Computed values

Compound; Space group; Theory; Cell volume per atom [Å3/atom]
trigonal In3Al2BP6; P3m1; MACE-MPA-0 (machine-learned potential); 22.2